Simulation summary

the aqueous cleavage of the Ge-N bond of Ge(OH)3-NH2 (a cluster model of the oxidised surface of a nitride of Ge) by HF with H3O⁺, 3 further explicit waters, etchant at 1 mol/L, its parts already together, associative path; ωB97M-V/SMD//B3LYP-D4 (remark: this method missed its lab check); electronic energy of the entrance-channel complex relative to the separated-reactant asymptote -92.4 kJ/mol; E$_{el}$(TS1) − E$_{el}$(separated reactants) for Ge–F bond formation with H transfer -85.3 kJ/mol; electronic energy ΔE of the addition intermediate referenced to the free reactants -138.9 kJ/mol; electronic energy of TS2 (Ge-N bond cleavage) relative to the separated reactants -75.9 kJ/mol; relative electronic energy of the product complex (separated reactants set to zero) -144.8 kJ/mol
two-atom system of uncharged B and Ni in free space, Ni → B (at rest), vs. E$_{lab}$, classical scattering on the repulsive part of V(r), lowest state found; scalar-relativistic r²SCAN (remark: not checked against measurements); nuclear stopping cross-section S$_n$(E) at E = 643 eV 289 eV Å²; nuclear stopping cross-section S$_n$(E) at E = 1929 eV 503 eV Å²; nuclear stopping cross-section S$_n$(E) at E = 6430 eV 750 eV Å²; nuclear stopping cross-section S$_n$(E) at E = 19289 eV 911 eV Å²